Simulation summary

| crystal | system | method | remark | result |
|---|---|---|---|---|
| hydroxylated monoclinic HfO2(-111), with 2.3 terminal OH and 2.3 bridging OH per nm² | C atom (bonded to 3 H and C; one of 2 alike) of intact adsorbed HNEt2, coverage 0.76 per nm² | PBEsol ΔSCF on r²SCAN+rVV10 geometries | its lab check passed, but had no case like this | binding energy E_b of the carbon 1s level with respect to the vacuum level of the surface without adsorbates (calibrated to one measured line) 289.65 eV |
| bare Mo(110) | C atom (bonded to 2 H and 2 C; C-C 1.53 to 1.54 Å) of intact adsorbed BuPO3H2, coverage 0.65 per nm² | RPBE ΔSCF on r²SCAN+rVV10 geometries | its lab check passed, but had no case like this | C 1s binding energy (referenced to the Fermi level, calibrated to one measured line) 285.89 eV |
| bare Ge(100), with buckled dimers (p(2×2)) | C atom (in C4H10AlO; bonded to 3 H and Al) of the adsorbed product of the step AlMe2(OiPr) → AlMe(OiPr)* + Me*, coverage 0.78 per nm² | PBEsol ΔSCF on r²SCAN+rVV10 geometries | its lab check passed, but had no case like this; the product may have lower forms | binding energy E_b of the carbon 1s level with respect to the vacuum level of the surface without adsorbates (calibrated to one measured line) 288.59 eV |
| bare Ta(110) | C atom (in C10H8Mg; bonded to H and 2 C, and to 3 Ta of the surface) of reacted MgCp2 (split into C10H8Mg (on Ta) and 2 × H (on Ta)), coverage 0.81 per nm² | RPBE ΔSCF on r²SCAN+rVV10 geometries | its lab check passed, but had no case like this; other products may be lower | C 1s binding energy (referenced to the Fermi level, calibrated to one measured line) 284.68 eV |
| bare alpha-Al₂O₃ (0001) | C atom (bonded to 3 H and N) of intact adsorbed HNEtMe, adsorption density 0.73 nm⁻² | PBEsol ΔSCF on r²SCAN+rVV10 geometries | - | binding energy E_b of the carbon 1s level with respect to the vacuum level of the surface without adsorbates (calibrated to one measured line) 291.47 eV |
| unfunctionalized (0001) face of hexagonal La₂O₃ | C atom (bonded to O and 2 C) of intact adsorbed hexafluoroacetylacetone (enol), adsorption density 0.83 nm⁻² | PBEsol ΔSCF on r²SCAN+rVV10 geometries | its lab check passed, but had no case like this; a little less sure, as it converged slowly | binding energy E_b of the carbon 1s level with respect to the vacuum level of the surface without adsorbates (calibrated to one measured line) 291.52 eV |
| H-covered Ru(0001) (θ = 1 ML, fcc sites) | C atom (in a molecule with no bond to the surface; bonded to 3 H and C; one of 3 alike) of intact adsorbed AlEt3, adsorption density 0.99 nm⁻² | r²SCAN ΔSCF on r²SCAN+rVV10 geometries | its lab check passed, but had no case like this | C 1s binding energy (referenced to the Fermi level, calibrated to one measured line) 283.77 eV |
| bare TiN(100) | C atom (in CH3Al; bonded to 3 H and Al, and to Ti of the surface) of the adsorbed product of the step AlMe2* → AlMe* + Me* (earlier: AlMe3 monomer dissociates at its bond to Me), coverage 0.86 per nm² | r²SCAN ΔSCF on r²SCAN+rVV10 geometries | its lab check passed, but had no case like this; the program warned about the relaxation's electronic state; the product may have lower forms | C 1s binding energy (referenced to the Fermi level, calibrated to one measured line) 283.95 eV |
| (101) surface of α-cristobalite SiO₂ with a single-silanol density of 4.9 nm⁻² | C atom (in C8H21HfN2S; bonded to 2 H, N and C; one of 4 alike) of the adsorbed product of the step O-Hf(NEt2)3* + H2S → O-Hf(NEt2)2(SH)* + HNEt2 (earlier: Hf(NEt2)4 binds at O-H and loses NEt2 as HNEt2), adsorption density 0.61 nm⁻² | r²SCAN ΔSCF on r²SCAN+rVV10 geometries | its lab check passed, but had no case like this; the product may have lower forms | binding energy E_b of the carbon 1s level with respect to the vacuum level of the surface without adsorbates (calibrated to one measured line) 290.49 eV |
| OH-terminated bixbyite Y₂O₃(111) with a bridging OH density of 3.1 nm⁻² | C atom (in C2H6In; bonded to 3 H and In; C-In 2.17 Å) of the adsorbed product of the step O-H* + InMe3 → O-InMe2* + CH4, adsorption density 0.52 nm⁻² | HSE06 ΔSCF on r²SCAN+rVV10 geometries | its lab check passed, but had no case like this; the product may have lower forms | binding energy E_b of the carbon 1s level with respect to the vacuum level of the surface without adsorbates (calibrated to one measured line) 287.72 eV |
| adsorbate-free Ni(111) | C atom (in C2H6N; bonded to 3 H and N; one of 2 alike) of the adsorbed product of the step Ti(NMe2)4 → Ti(NMe2)3* + NMe2*, adsorption density 1.20 nm⁻² | PBEsol ΔSCF on r²SCAN+rVV10 geometries | its lab check passed, but had no case like this; the product may have lower forms | C 1s binding energy (referenced to the Fermi level, calibrated to one measured line) 284.97 eV |
| bare MgO(100) | C atom (bonded to 3 H and C; one of 6 alike) of intact adsorbed W(NtBu)2(NMe2)2, coverage 0.57 per nm² | r²SCAN ΔSCF on r²SCAN+rVV10 geometries | its lab check passed, but had no case like this | binding energy E_b of the carbon 1s level with respect to the vacuum level of the surface without adsorbates (calibrated to one measured line) 289.23 eV |